## V_O with added N near the a-Al₂O₃/a-InGaZn₄O₇ interface, distance from interface 1 into the amorphous InGaZn₄O₇: 1.0 Å
HISS results
remark: one site in one model; shallow levels aren't counted; includes a wider rearrangement of the stack
stable charge state at the VBM of amorphous InGaZn₄O₇: 3 e
thermodynamically stable charge state for EF at the a-InGaZn₄O₇ CBM: -1 e

## interstitial O near the interface of amorphous HfO2 on amorphous InGaZn4O7, 1.9 Å into the amorphous HfO2 from interface 1, bonded to 2 Hf + 1 O at charge +2, bonded to 4 Hf at charge -2
hybrid DFT (HSE06) results
remark: one site in one model; shallow levels aren't counted
stable charge state at the VBM of amorphous InGaZn₄O₇: 2 e
thermodynamically stable charge state for EF at the a-InGaZn₄O₇ CBM: -2 e